Task: estimate the PBEsol result for ZnInGaTe4 [C2].
Answer: mixing enthalpy with respect to I-4 ZnIn$_{2}$Te$_{4}$ and I-4 ZnGa$_{2}$Te$_{4}$ 1.685 meV atom⁻¹